Within r2SCAN, C on Si's site with added H near the interface of nitrided SiO2 on 4H-SiC(11-20) (6.8 Å into the 4H-SiC from interface 1) (remark: one site in one model; not checked against measurements) is found to have a binding energy (positive if bound) relative to interstitial H 6.8 Å into the 4H-SiC (Fermi level at the CBM of 4H-SiC) of 0.94 eV.